Computed values

crystal & space group & case & functional & remark & A_iso(¹⁷⁷Hf) [MHz] & axial part (A∥ − A_iso)/2 of the ¹⁷⁷Hf hyperfine tensor [MHz] \\
\hline
monoclinic HfO2 & P21/c & Mo on Hf's site, charge -1, spin 3/2, about C1 symmetry, nucleus: Hf with 7 O at 2.03 to 2.24 Å, 3.35 Å from the atom with the most spin & DD-PBE0 on HSE06 geometries & hardly checked against measurements for such a metal; the isotropic part lacks core polarization & 4.89 & -0.20 \\